PBEsol on r2SCAN geometries gives substitutional hafnium on an palladium site in a-Pd80Si20 (mean over sites) (remark: not checked against measurements; a learned potential made the glass; sites were chosen for an easy hop of the host's atom) a migration barrier into a neighboring Pd vacancy of 0.48 eV.